Simulation summary

We ran rVV10 on monoclinic ClIZr [Cm] and found that its arithmetic mean of the Voigt and Reuss shear moduli is 14.03 GPa, its Young's modulus (Voigt–Reuss–Hill average) is 35.71 GPa and its νH is 0.273. When tetragonal PoSSr2 [P4/mmm] is calculated with PBEsol, the arithmetic mean of the Voigt and Reuss shear moduli is 24.50 GPa, the Young's modulus (Voigt–Reuss–Hill average) is 60.75 GPa, the max. Γ phonon freq. (computed cell) is 164.1 cm-1, the mixing energy relative to SrPo and SrS in the Fm-3m structure is 147.7 meV atom⁻¹, the νH is 0.240 and the polycrystalline longitudinal sound velocity is 3.696 km s⁻¹. We ran PET-OMat-S (machine-learned potential) on orthorhombic palladium selenide (Pd3Se) [Cmcm] and found that its arithmetic mean of the Voigt and Reuss shear moduli is 28.50 GPa, its Young's modulus (Voigt–Reuss–Hill average) is 78.57 GPa, its νH is 0.378, its polycrystalline longitudinal sound velocity is 3.873 km s⁻¹, its vt (polycrystal) is 1.714 km s⁻¹ and its elastic-constant Debye temperature TD is 223.8 K. When Al4ZrTi2O12 [R-3] is calculated with SevenNet-l3i5 (machine-learned potential), the arithmetic mean of the Voigt and Reuss shear moduli is 105.7 GPa, the Young's modulus (Voigt–Reuss–Hill average) is 272.0 GPa, the single-crystal elastic constant C11 is 362.2 GPa, the single-crystal elastic constant C12 is 163.3 GPa, the single-crystal elastic constant C13 is 134.8 GPa and the single-crystal elastic constant C33 is 328.2 GPa. When W2S3Se [R3m] is calculated with r2SCAN+D3(BJ), the arithmetic mean of the Voigt and Reuss shear moduli is 41.66 GPa, the Young's modulus (Voigt–Reuss–Hill average) is 101.4 GPa, the single-crystal elastic constant C11 is 244.1 GPa, the single-crystal elastic constant C12 is 55.04 GPa, the single-crystal elastic constant C13 is 12.95 GPa and the single-crystal elastic constant C33 is 50.07 GPa. We ran PET-MAD-S 1.6 (machine-learned potential) on tetragonal MoIr2Rh4Ga intermetallic [P4/mmm] and found that its arithmetic mean of the Voigt and Reuss shear moduli is 127.5 GPa, its Young's modulus (Voigt–Reuss–Hill average) is 327.1 GPa, its single-crystal elastic constant C11 is 439.2 GPa, its single-crystal elastic constant C12 is 122.5 GPa, its single-crystal elastic constant C13 is 187.7 GPa and its single-crystal elastic constant C33 is 389.7 GPa. When monoclinic Ge4Hf4NiPdPt2 [Cm] is calculated with PET-OMat-S (machine-learned potential), the arithmetic mean of the Voigt and Reuss shear moduli is 60.37 GPa, the Young's modulus (Voigt–Reuss–Hill average) is 158.4 GPa, the max. Γ phonon freq. (computed cell) is 220.5 cm-1, the mixing energy relative to Hf2PtNiGe2 and Hf2PtPdGe2 in the R3m structure is 1.018 meV atom⁻¹, the νH is 0.312 and the polycrystalline longitudinal sound velocity is 4.391 km s⁻¹. When monoclinic ordered Cd0.6Zn0.4Te0.8Se0.2 [Cm] is calculated with PBEsol, the arithmetic mean of the Voigt and Reuss shear moduli is 17.49 GPa, the Young's modulus (Voigt–Reuss–Hill average) is 46.57 GPa, the max. Γ phonon freq. (computed cell) is 199.5 cm-1, the mixing energy relative to Cd3Zn2Se5 and Cd3Zn2Te5 in the Cm structure is 11.81 meV atom⁻¹, the νH is 0.332 and the polycrystalline longitudinal sound velocity is 3.457 km s⁻¹. We ran PBEsol on rock salt barium telluride [Fm-3m] and found that its arithmetic mean of the Voigt and Reuss shear moduli is 17.84 GPa, its Young's modulus (Voigt–Reuss–Hill average) is 45.15 GPa, its single-crystal elastic constant C11 is 78.36 GPa, its single-crystal elastic constant C12 is 9.00 GPa, its single-crystal elastic constant C44 is 11.04 GPa and its νH is 0.266. When Na2CdBr4 [Cmmm] is calculated with PBEsol, the arithmetic mean of the Voigt and Reuss shear moduli is 9.05 GPa, the Young's modulus (Voigt–Reuss–Hill average) is 22.69 GPa, the νH is 0.254, the polycrystalline longitudinal sound velocity is 2.646 km s⁻¹, the vt (polycrystal) is 1.520 km s⁻¹ and the elastic-constant Debye temperature TD is 163.7 K. We ran PET-MAD-S 1.6 (machine-learned potential) on Pt2AgCu4 [R3m] and found that its arithmetic mean of the Voigt and Reuss shear moduli is 65.06 GPa, its Young's modulus (Voigt–Reuss–Hill average) is 171.9 GPa, its single-crystal elastic constant C11 is 283.1 GPa, its single-crystal elastic constant C12 is 114.8 GPa, its single-crystal elastic constant C13 is 101.5 GPa and its single-crystal elastic constant C33 is 247.2 GPa. We ran PBEsol on Mg3Rh2NiIn3 [P-62m] and found that its arithmetic mean of the Voigt and Reuss shear moduli is 38.01 GPa, its Young's modulus (Voigt–Reuss–Hill average) is 101.0 GPa, its single-crystal elastic constant C11 is 167.4 GPa, its single-crystal elastic constant C12 is 88.06 GPa, its single-crystal elastic constant C13 is 74.60 GPa and its single-crystal elastic constant C33 is 108.5 GPa. We ran PET-OMat-S (machine-learned potential) on orthorhombic silver indium hafnium sulfide (AgInHfS3) [Cmcm] and found that its arithmetic mean of the Voigt and Reuss shear moduli is 23.31 GPa, its Young's modulus (Voigt–Reuss–Hill average) is 59.98 GPa, its νH is 0.287, its polycrystalline longitudinal sound velocity is 3.675 km s⁻¹, its vt (polycrystal) is 2.010 km s⁻¹ and its elastic-constant Debye temperature TD is 231.8 K. When monoclinic AuNi3In intermetallic [C2/m] is calculated with SevenNet-0 (machine-learned potential), the arithmetic mean of the Voigt and Reuss shear moduli is 22.95 GPa, the Young's modulus (Voigt–Reuss–Hill average) is 65.39 GPa, the max. Γ phonon freq. (computed cell) is 278.3 cm-1, the νH is 0.424, the polycrystalline longitudinal sound velocity is 3.917 km s⁻¹ and the vt (polycrystal) is 1.419 km s⁻¹. When SrAs2Se4 [P1] is calculated with MACE-MPA-0 (machine-learned potential), the arithmetic mean of the Voigt and Reuss shear moduli is 6.54 GPa, the Young's modulus (Voigt–Reuss–Hill average) is 17.33 GPa, the max. Γ phonon freq. (computed cell) is 262.6 cm-1, the νH is 0.324, the polycrystalline longitudinal sound velocity is 2.395 km s⁻¹ and the vt (polycrystal) is 1.222 km s⁻¹. When monoclinic barium strontium rhodium oxide (BaSrRhO3) [C2/m] is calculated with MACE-MPA-0 (machine-learned potential), the arithmetic mean of the Voigt and Reuss shear moduli is 44.52 GPa, the Young's modulus (Voigt–Reuss–Hill average) is 115.5 GPa, the νH is 0.298, the polycrystalline longitudinal sound velocity is 4.959 km s⁻¹, the vt (polycrystal) is 2.662 km s⁻¹ and the elastic-constant Debye temperature TD is 347.2 K.